rev-vdW-DF2 run on SiO2 (amorphous, surface OH: 4.1 nm⁻²), band of the symmetric C-H stretch of CH3 bonded to Si (2 modes per cell) at the reacting site after the step O-H* + SiMe3(OEt) → O-SiMe2(OEt)* + CH4, 1.5 nm² cell (remark: not checked against measurements; one small patch, and a learned potential made the glass; the product may have lower forms) finished: IR intensity per cell with the field normal to the surface = 0.9 km/mol